At the r²SCAN + SOC level, electrons in AuInSe2 (I-42m) shows a highest power factor over relaxation time (300 K) of 6.5 ×10¹⁰ W/(m K² s), a highest power factor over relaxation time (600 K) of 19 ×10¹⁰ W/(m K² s) and a highest power factor over relaxation time (900 K) of 32 ×10¹⁰ W/(m K² s).
According to HSE06 + SOC, free holes in CaIn$_{2}$F$_{8}$ (C2/m) (remark: The holes are so heavy that they may hop rather than move in bands, which the calculation assumes) has a highest power factor over relaxation time (300 K) of 13 ×10¹⁰ W/(m K² s), a highest power factor over relaxation time (600 K) of 13 ×10¹⁰ W/(m K² s) and a highest power factor over relaxation time (900 K) of 12 ×10¹⁰ W/(m K² s).